{"formula": "the reaction Al(C2H5)F2* → Al(C2H5)F* + F* on Al/Ru-terminated RuAl(110)", "xc": "optB88-vdW//rev-vdW-DF2", "remark": "this method puts whole depositions too far uphill", "reaction energy E_rxn, non-interacting separate adsorbates [eV]": 0.57}
{"formula": "interstitial Au atom in amorphous hydrogenated silicon nitride, a-SiN:H, containing 20 at.% H", "case": "q = +3, average of the lowest-energy sites of the cells", "xc": "r²SCAN", "remark": "this method missed its lab check; the glass is a bond-switching model; the guest binds to a flaw of the glass in some cells", "shortest Au–X distance (X = any atom) [Å]": 1.96}
{"formula": "initially bare Pd(111), after adsorbing 30.5 F per nm²", "case": "0.79 nm² cell", "xc": "rev-vdW-DF2//r2SCAN+rVV10", "remark": "a rebuilt layer, which a real surface needn't reach; its electronic state is in doubt; r2SCAN+rVV10 missed its lab check on level shifts; r2SCAN+rVV10's magnetism here may be an artefact", "work function [eV]": 6.70, "work function shift with respect to the unmodified surface [eV]": 1.20}
{"formula": "4H-SiC", "case": "N_C–C_Si complex, 4H polytype, charge 0, spin 1/2, on the hexagonal site of C and the quasi-cubic site of Si, about Cs symmetry, nucleus: Si with 4 C at 1.87 to 1.90 Å, 2.66 Å from the atom with the most spin, mean of 2 alike", "xc": "HSE", "Voronoi atomic spin population ρ [electrons]": 0.036, "local s-channel spin population (PAW-sphere projection) [electrons]": 0.007, "integrated p spin density inside the atomic PAW sphere [electrons]": 0.008, "d-projected spin magnetization within the atom's PAW sphere [electrons]": 0.007}
{"formula": "cubic BN (F-43m) with Zn on 3.12% of the B sites (2.7×10²¹ cm⁻³)", "case": "periodic array of neutral dopants, at the undoped r2SCAN lattice, no spin-orbit coupling", "xc": "r²SCAN", "remark": "not checked against measurements; its carriers are neither clearly free nor bound", "net magnetisation per impurity atom [Bohr magnetons]": 0.92, "local magnetization on Zn [Bohr magnetons]": 0.12, "magnetic moment on the neighbours of Zn [Bohr magnetons]": 0.35}
{"formula": "adsorbed CHNH2 on Si-terminated Mo5Si3(110)", "xc": "r2SCAN+rVV10//rev-vdW-DF2", "remark": "the same calculation in rev-vdW-DF2 missed its lab check", "formation energy relative to CH4(g), NH3(g) and H2(g) [eV]": 0.84}
{"formula": "amorphous indium gallium oxide with an atomic In:Ga ratio of 2:1", "case": "Ga atom (neighbours O at 1.81, 1.82 and 1.85 Å; H at 1.65 Å; nearest metal In at 3.21 Å; 1.65 Å from the defect) at an O vacancy holding one H (charge +1; as H on metal; the missing O was bonded to 2 In and 1 Ga; nearest metals Ga at 1.9 Å, In at 2.1 Å, In at 2.7 Å, In at 3.3 Å and In at 3.5 Å)", "xc": "r²SCAN", "remark": "not checked against measurements; a learned potential made the glass; without the cell's charged background, about 0.2 eV higher per unit of positive charge; with the core hole its sign may differ", "initial-state Ga 1s core-level shift (CLS) from the mean Ga binding energy in the defect-free film [eV]": 0.21, "change in the atom's initial-state Ga 1s binding energy on introducing the defect [eV]": 0.57}
{"formula": "reaction Rh(C2H4)2(acac)* → Rh(CH3C(O)CHC(CH2)O)(C2H4)2* + H* on Rh(111) precovered with 6.4 CH3 per nm²", "case": "1.57 nm² cell, acac: acetylacetonate", "xc": "RPBE//rev-vdW-DF2", "remark": "the barrier may be too high, as the path starts above the reactants' lowest state; it binds differently on the clean surface", "coverage-induced shift of the transition-state energy from its clean-surface value, both relative to the gas phase [eV]": 2.18}
{"formula": "reaction Cu(C2H4)* → Cu* + C2H4* on Al/Cu-terminated θ-CuAl2(101)", "xc": "rev-vdW-DF2", "remark": "this method puts whole depositions too far uphill", "reaction energy E_rxn, non-interacting separate adsorbates [eV]": 0.06}
{"formula": "Cl-covered GaN(0001), θ = 0.75 per top Ga atom", "case": "one impact of a neutral 35 eV Ar atom, incident along the normal, aimed at a point 0.1 Å from the middle of the widest gap between the top atoms, trajectory axis 0.89 Å from Ga sitting 0.1 Å below the top and 0.96 Å from N sitting 0.7 Å below the top, slab temperature 0 K", "xc": "r2SCAN molecular dynamics", "remark": "one trajectory, not a mean", "end-of-run kinetic energy of the non-escaping atoms at t = 544 fs [eV]": 7.50, "increase in potential energy at the end of the 544 fs run [eV]": 12.43, "total energy absorbed by the damping that represents the bulk at the final time of 544 fs [eV]": 13.09}
{"formula": "Co-decorated Σ3(112)/[1-10] STGB in fcc-Cu", "case": "occupying Cu lattice sites, 3.19 solutes per nm²", "xc": "r2SCAN + Landauer transport", "remark": "this method missed its lab check on pure metals' clean boundaries; the solute hardly binds there; the solute's site lies off the boundary plane; the functionals differ widely on the added resistance; what a magnetic solute adds depends strongly on the functional; may not be converged", "excess specific resistance relative to the clean boundary [fΩ m²]": 0.061, "Sharvin-corrected specific resistance [fΩ m²]": 0.166, "1 − T̄ (T̄ = mean electron transmission probability) [%]": 15.7, "area-normalized Landauer conductance [×10¹⁵ S/m²]": 0.9502}
{"formula": "amorphous indium zinc oxide with an atomic In:Zn ratio of 1:5", "case": "O atom (bonded to 1 In and 3 Zn; 2.84 Å from the defect) at interstitial H (charge -1; as a hydroxyl; nearest metals Zn at 2.5 Å, Zn at 2.6 Å, Zn at 2.6 Å, Zn at 2.7 Å and In at 2.7 Å)", "xc": "r²SCAN", "remark": "not checked against measurements; a learned potential made the glass; it may ionize in a larger cell; metals trap two of the electrons, and in HSE06 such forms are almost never as stable as charge +1; includes a lasting rearrangement of the glass; without the cell's charged background, about 0.2 eV higher per unit of positive charge; with the core hole its sign may differ", "initial-state O 1s core-level shift (CLS) from the mean O binding energy in the defect-free film [eV]": 0.02, "change in the atom's initial-state O 1s binding energy on introducing the defect [eV]": -0.01}
{"formula": "hydroxylated monoclinic HfO2(001), with 7.6 bridging OH per nm²", "case": "F atom (in ClF2; bonded to Cl) of reacted ClF3 (split into ClF2 (on Hf and O) and F (on Hf)), coverage 0.95 per nm²", "xc": "r2SCAN on r2SCAN+rVV10 geometries", "remark": "other products may be lower; less sure, as electrons probably drifted into a level that the hole pulls down", "F Bader charge (core-hole state, incl. hole charge) [e]": 0.10, "ΔN_Bader of the adsorbate (core-hole state minus ground state, overestimates charge transfer)": 0.41}
{"formula": "tetragonal (P42/nmc) Hf0.25Zr0.75O2 with Y on 6.25% of the cation sites and compensating vacancies on 1.56% of the O sites", "case": "stress-free, one quasi-random Zr23Hf7Y2O63 cell", "xc": "r2SCAN+rVV10", "effective CN of O": 3.4, "average first-shell bond length of O [Å]": 2.163}
{"formula": "gaseous V(SH)4", "case": "name: tetrakis(sulfanyl)vanadium", "xc": "binary-encounter-Bethe (BEB) theory on Hartree-Fock orbitals with an ωB97M-V threshold", "remark": "not checked against measurements; its ionization threshold is unsure", "electron-impact ionisation rate coefficient for Maxwellian electrons at kT = 2 eV [m³/s]": 5.2e-16, "electron-impact ionisation rate coefficient for Maxwellian electrons at kT = 3 eV [m³/s]": 4.4e-15}
{"formula": "amorphous indium gallium zinc oxide with an atomic ratio of In:Ga:Zn = 3:1:1", "case": "In atom (bonded to 6 O; to 5 O without the defect; 2.85 Å from the defect) at interstitial H (charge -1; as a hydroxyl; nearest metals In at 2.6 Å, Zn at 2.8 Å, In at 2.8 Å, In at 2.9 Å and In at 3.0 Å)", "xc": "HSE06 on r2SCAN geometries", "remark": "such values missed their lab check, which had only other elements; a learned potential made the glass; it may ionize in a larger cell; metals trap two of the electrons, and in HSE06 such forms are almost never as stable as charge +1; includes a lasting rearrangement of the glass", "¹¹⁵In quadrupole coupling C_Q (eQV_zz/h) [MHz]": -242}